DFT results

F6Hg2Ta (space group Cmmm, #65)
functional: r2SCAN+rVV10
average net Bader charge per Hg atom: 0.48 e
average net Bader charge per Ta atom: 3.28 e
average net Bader charge per F atom: -0.71 e

F8HgKPd2 (space group P-1, #2)
functional: DFT-HSE06
calculated energy gap: 0.31 eV

Al12Mg16Pd (space group Cm, #8)
functional: DFT-r2SCAN
palladium electric field gradient (Vzz): -3.90 ×10²¹ V/m²
ηQ(Pd): 0.58
size of the Pd NMR quadrupolar coupling CQ: 62.2 MHz
highest ν_NQR(Pd): 17.6 MHz

Rb2Na4Co2O5 (space group P42/mnm)
functional: r2SCAN+U
total magnetic moment per atom: 0.00 μ_B/atom